Q: What does ωB97M-V/SMD//B3LYP-D4 give for the transition state in the aqueous oxidation of the Ge-Ge bond of Ge(GeH3)3-GeH3 (a cluster model of germanium) by peracetic acid (3 further explicit waters, etchant at 1 mol/L, one-step oxidation; at this point: 2 Ge-O bonds form, Ge-Ge breaks and O-O breaks) (remark: probably too high, as this functional overestimates saddles with a long O-O bond)?
A: The Wiberg bond order between the central Ge and the leaving Ge is 0.73, the intrinsic atomic orbital partial charge on the central germanium atom is -0.05 e, the IAO atomic charge on the departing Ge atom is 0.39 e and the Wiberg bond index of the forming Ge–O bond is 0.18.

Q: What does ωB97M-V/SMD//B3LYP-D4 give for the first intermediate in the aqueous cleavage of the Ge-Ge bond of Ge(OH)3-GeH3 (a cluster model of germanium) by F⁻ (3 further explicit waters, etchant at 1 mol/L, associative path; at this point: adduct)?
A: The Wiberg bond order between the central Ge and the leaving Ge is 0.89, the intrinsic atomic orbital partial charge on the central germanium atom is 1.38 e, the IAO atomic charge on the departing Ge atom is 0.23 e and the WBI(Ge–F, new bond) is 0.38.

Task: estimate the ωB97M-V/SMD//B3LYP-D4 result for the intermediate in the aqueous oxidation of the Ge-Ge bond of GeH(GeH3)F-GeH3 (a cluster model of germanium) by H2O2 (3 further explicit waters, etchant at 1 mol/L, multistep oxidation; at this point: adduct).
Answer: Wiberg bond order between the central Ge and the leaving Ge 0.95, intrinsic atomic orbital partial charge on the central germanium atom 0.58 e, IAO atomic charge on the departing Ge atom 0.24 e and WBI(Ge–O, new bond) 0.44

Q: What does ωB97M-V/SMD//B3LYP-D4 give for the first intermediate in the aqueous cleavage of the Ge-Ge bond of Ge(GeH3)(OH)2-GeH3 (a cluster model of germanium) by water (3 further explicit waters, in pure water, associative path; at this point: adduct)?
A: The Wiberg bond order between the central Ge and the leaving Ge is 0.93, the intrinsic atomic orbital partial charge on the central germanium atom is 0.93 e and the IAO atomic charge on the departing Ge atom is 0.24 e.

Q: What does ωB97M-V/SMD//B3LYP-D4 give for Ge(GeH3)F2-GeH3 in water (unreacted, with the bond to be attacked shown as a dash)?
A: The Wiberg bond order between the central Ge and the leaving Ge is 0.93, the intrinsic atomic orbital partial charge on the central germanium atom is 1.03 e, the IAO atomic charge on the departing Ge atom is 0.29 e, the E_HOMO is -9.364 eV and the ε_LUMO (orbital may be diffuse) is 0.844 eV.

Q: What does ωB97M-V/SMD//B3LYP-D4 give for the first intermediate in the aqueous cleavage of the Ge-Ge bond of GeH2F-GeH3 (a cluster model of germanium) by water (3 further explicit waters, in pure water, associative path; at this point: adduct)?
A: The Wiberg bond order between the central Ge and the leaving Ge is 0.96, the intrinsic atomic orbital partial charge on the central germanium atom is 0.73 e, the IAO atomic charge on the departing Ge atom is 0.24 e and the WBI(Ge–O, new bond) is 0.41.

Task: estimate the ωB97M-V/SMD//B3LYP-D4 result for the second transition state in the aqueous oxidation of the Ge-Ge bond of GeH(OH)2-GeH3 (a cluster model of germanium) by HO2⁻ (3 further explicit waters, etchant at 1 mol/L, multistep oxidation; at this point: Ge-O forms, Ge-Ge breaks, O-O breaks and H transfer) (remark: probably too high, as this functional overestimates saddles with a long O-O bond).
Answer: Wiberg bond order between the central Ge and the leaving Ge 0.62, intrinsic atomic orbital partial charge on the central germanium atom 1.17 e and IAO atomic charge on the departing Ge atom 0.25 e

Q: What does ωB97M-V/SMD//B3LYP-D4 give for the first transition state in the aqueous cleavage of the Ge-Ge bond of GeH2(GeH3)-GeH3 (a cluster model of germanium) by water (helped by H3PO4) (3 further explicit waters, etchant at 1 mol/L, direct path with no adduct; at this point: Ge-O forms and Ge-Ge breaks)?
A: The Wiberg bond order between the central Ge and the leaving Ge is 0.07, the intrinsic atomic orbital partial charge on the central germanium atom is 0.62 e, the IAO atomic charge on the departing Ge atom is -0.38 e and the Wiberg bond index of the forming Ge–O bond is 0.54.

Task: estimate the ωB97M-V/SMD//B3LYP-D4 result for the transition state in the aqueous oxidation of the Ge-Ge bond of GeH2(OH)-GeH3 (a cluster model of germanium) by HO2⁻ (3 further explicit waters, etchant at 1 mol/L, one-step oxidation; at this point: 2 Ge-O bonds form, Ge-Ge breaks, O-O breaks and H transfer).
Answer: Wiberg bond order between the central Ge and the leaving Ge 0.62, intrinsic atomic orbital partial charge on the central germanium atom 0.88 e, IAO atomic charge on the departing Ge atom 0.14 e and Wiberg bond index of the forming Ge–O bond 0.57

Task: estimate the ωB97M-V/SMD//B3LYP-D4 result for the first transition state in the aqueous cleavage of the Ge-Ge bond of Ge(GeH3)(OH)2-GeH3 (a cluster model of germanium) by HF with acetic acid (3 further explicit waters, etchant at 1 mol/L, its parts already together, associative path; at this point: Ge-F forms and 2 H transfers).
Answer: Wiberg bond order between the central Ge and the leaving Ge 0.94, intrinsic atomic orbital partial charge on the central germanium atom 0.88 e, IAO atomic charge on the departing Ge atom 0.29 e and Wiberg bond index of the forming Ge–F bond 0.06

Task: estimate the ωB97M-V/SMD//B3LYP-D4 result for the first transition state in the aqueous oxidation of the Ge-Ge bond of GeH(OH)2-GeH3 (a cluster model of germanium) by HO2⁻ (3 further explicit waters, etchant at 1 mol/L, multistep oxidation; at this point: Ge-O forms).
Answer: Wiberg bond order between the central Ge and the leaving Ge 0.94, intrinsic atomic orbital partial charge on the central germanium atom 1.03 e, IAO atomic charge on the departing Ge atom 0.25 e and Wiberg bond index of the forming Ge–O bond 0.14

Task: estimate the ωB97M-V/SMD//B3LYP-D4 result for the third transition state in the aqueous oxidation of the Ge-Ge bond of GeF3-GeH3 (a cluster model of germanium) by HO2⁻ (3 further explicit waters, etchant at 1 mol/L, multistep oxidation; at this point: Ge-O breaks and 2 H transfers).
Answer: Wiberg bond order between the central Ge and the leaving Ge 0.87, intrinsic atomic orbital partial charge on the central germanium atom 1.43 e and IAO atomic charge on the departing Ge atom 0.20 e

Task: estimate the ωB97M-V/SMD//B3LYP-D4 result for the transition state in the aqueous oxidation of the Ge-Ge bond of GeH2(GeH3)-GeH3 (a cluster model of germanium) by H2O2 with NH3 (3 further explicit waters, etchant at 1 mol/L, its parts already together, one-step oxidation; at this point: 2 Ge-O bonds form, Ge-Ge breaks and O-O breaks) (remark: probably too high, as this functional overestimates saddles with a long O-O bond).
Answer: Wiberg bond order between the central Ge and the leaving Ge 0.70, intrinsic atomic orbital partial charge on the central germanium atom 0.20 e, IAO atomic charge on the departing Ge atom 0.42 e and Wiberg bond index of the forming Ge–O bond 0.26

Q: What does ωB97M-V/SMD//B3LYP-D4 give for the first transition state in the aqueous cleavage of the Ge-Ge bond of GeH(GeH3)(OH)-GeH3 (a cluster model of germanium) by OH⁻ (3 further explicit waters, etchant at 1 mol/L, associative path; at this point: Ge-O forms and H transfer)?
A: The Wiberg bond order between the central Ge and the leaving Ge is 0.96, the intrinsic atomic orbital partial charge on the central germanium atom is 0.56 e, the IAO atomic charge on the departing Ge atom is 0.24 e and the Wiberg bond index of the forming Ge–O bond is 0.19.

Q: What does ωB97M-V/SMD//B3LYP-D4 give for the first transition state in the aqueous cleavage of the Ge-Ge bond of Ge(GeH3)(SiH3)(OH)-GeH3 (a cluster model of SiGe) by F⁻ (3 further explicit waters, etchant at 1 mol/L, direct path with no adduct; at this point: Ge-F forms and Ge-Ge breaks) (remark: the vibrations don't confirm a saddle)?
A: The Wiberg bond order between the central Ge and the leaving Ge is 0.24, the intrinsic atomic orbital partial charge on the central germanium atom is 0.84 e, the IAO atomic charge on the departing Ge atom is -0.29 e and the Wiberg bond index of the forming Ge–F bond is 0.52.

Q: What does ωB97M-V/SMD//B3LYP-D4 give for the first transition state in the aqueous cleavage of the Ge-Ge bond of GeH2(GeH3)-GeH3 (a cluster model of germanium) by H3PO4 (3 further explicit waters, etchant at 1 mol/L, direct path with no adduct; at this point: Ge-O forms, Ge-Ge breaks and H transfer)?
A: The Wiberg bond order between the central Ge and the leaving Ge is 0.07, the intrinsic atomic orbital partial charge on the central germanium atom is 0.64 e, the IAO atomic charge on the departing Ge atom is -0.39 e and the Wiberg bond index of the forming Ge–O bond is 0.57.

Task: estimate the ωB97M-V/SMD//B3LYP-D4 result for the first transition state in the aqueous cleavage of the Ge-Ge bond of Ge(OGeH3)3-GeH3 (a cluster model of germanium under its native oxide) by OH⁻ (3 further explicit waters, etchant at 1 mol/L, associative path; at this point: Ge-O forms).
Answer: Wiberg bond order between the central Ge and the leaving Ge 0.91, intrinsic atomic orbital partial charge on the central germanium atom 1.29 e, IAO atomic charge on the departing Ge atom 0.30 e and Wiberg bond index of the forming Ge–O bond 0.09

Task: estimate the ωB97M-V/SMD//B3LYP-D4 result for the transition state in the aqueous cleavage of the Ge-Ge bond of GeH2(GeH3)-GeH3 (a cluster model of germanium) by acid hydrolysis with H3O⁺ (3 further explicit waters, etchant at 1 mol/L, direct path with no adduct; at this point: Ge-O forms, Ge-Ge breaks and 2 H transfers).
Answer: Wiberg bond order between the central Ge and the leaving Ge 0.28, intrinsic atomic orbital partial charge on the central germanium atom 0.53 e, IAO atomic charge on the departing Ge atom -0.01 e and Wiberg bond index of the forming Ge–O bond 0.38

Task: estimate the ωB97M-V/SMD//B3LYP-D4 result for the first transition state in the aqueous cleavage of the Ge-Ge bond of Ge(GeH3)(OH)2-GeH3 (a cluster model of germanium) by water (3 further explicit waters, in pure water, associative path; at this point: Ge-O forms and H transfer).
Answer: Wiberg bond order between the central Ge and the leaving Ge 0.94, intrinsic atomic orbital partial charge on the central germanium atom 0.91 e, IAO atomic charge on the departing Ge atom 0.25 e and Wiberg bond index of the forming Ge–O bond 0.55

Q: What does ωB97M-V/SMD//B3LYP-D4 give for the second transition state in the aqueous oxidation of the Ge-Ge bond of GeH2F-GeH3 (a cluster model of germanium) by H2O2 (3 further explicit waters, etchant at 1 mol/L, multistep oxidation; at this point: 2 Ge-O bonds form, Ge-Ge breaks and O-O breaks)?
A: The Wiberg bond order between the central Ge and the leaving Ge is 0.73, the intrinsic atomic orbital partial charge on the central germanium atom is 0.85 e, the IAO atomic charge on the departing Ge atom is 0.28 e and the Wiberg bond index of the forming Ge–O bond is 0.05.

Q: What does ωB97M-V/SMD//B3LYP-D4 give for the first intermediate in the aqueous cleavage of the Ge-Ge bond of GeH2(OH)-GeH3 (a cluster model of germanium) by OH⁻ (3 further explicit waters, etchant at 1 mol/L, associative path; at this point: adduct)?
A: The Wiberg bond order between the central Ge and the leaving Ge is 0.95, the intrinsic atomic orbital partial charge on the central germanium atom is 0.69 e and the IAO atomic charge on the departing Ge atom is 0.21 e.